Computed values

Mg2Ga3AlO8 (C2/m), neutral Li interstitial, simulation box of 28 atoms; r²SCAN; largest atomic shift in the host crystal: 0.237 Å
Sr3PtSn3 (P-1), Sn-site Ge (next to 1 Pt and 1 Sn), substituted fraction x = 1/12; PET-MAD-S 1.6 (machine-learned potential); substitutional energy: 0.15 eV
NaAlSi (P4/nmm), (100) face, 12.3 Å thick; WC; workfunction: 3.37 eV
CsCl-type NpTe, (110) face, 15.7 Å thick; GGA-PBEsol; workfunction: 3.34 eV
VW2Si6 (I4/mmm), (110) face, 6.7 Å thick; GGA-PBEsol; workfunction: 4.34 eV
Rh2Ni3, (0001) film, about 10 Å thick ({111} on the underlying cubic axes), with Co for the outermost Ni; HISS (remark: doubtful); workfunction: 4.26 eV
BaIn2Te4 (I422); r²SCAN+D3(BJ)-ATM; volume: 37.7 A^3/atom
SrCuSi3 (I4mm), Si-site Ge (5-fold site), substituted fraction x = 1/27; optB88-vdW (remark: doubtful: it includes the strain energy of another functional's geometry); substitutional energy: 0.03 eV